Computed values

Compound	Space group	System	Method	Remark	Result
h-BN	P63/mmc	-1% biaxial strain in the (0001) plane	rVV10	-	average electron effective mass 0.55 m₀
MnCoNi6	R-3m, rhombohedral	-	MACE-MPA-0 (machine-learned potential)	without LO-TO splitting	highest optical phonon frequency at Γ 237 cm-1
InSe	-	sheet	PBE0@PBE	-	calculated minimum vertical band gap 2.934 eV
LaBiLu2O6	P-3m1, trigonal	-	SevenNet-0 (machine-learned potential)	-	ΔH_f -3.00 eV atom⁻¹